Computed values

Compound & Case & Theory & Remark & Mean absolute ¹¹⁵In quadrupolar coupling constant C_Q over all sites [MHz] & Mean abs(C_Q) of ¹¹⁵In (14 sites, In–O CN = 5) [MHz] & Mean abs(C_Q) of ¹¹⁵In (21 sites, In–O CN = 6) [MHz] \\
\hline
amorphous In-Ga-Zn oxide (In:Ga:Zn = 3:2:1) & 36 In atoms, defect-free, quenched sample 8 & r2SCAN with semicore states & such values missed their lab check, which had only other elements; a learned potential made the glass & 240 & 248 & 224 \\